{"formula": "amorphous InGaZnO4 of low density (5.53 g/cm³)", "case": "Ga atom (bonded to 4 O at 1.83 to 1.87 Å), defect-free, quenched sample 8", "xc": "HSE06 on r²SCAN geometries", "remark": "such values missed their lab check; a learned potential made the glass", "⁷¹Ga quadrupole coupling C_Q (eQV_zz/h) [MHz]": -15.1}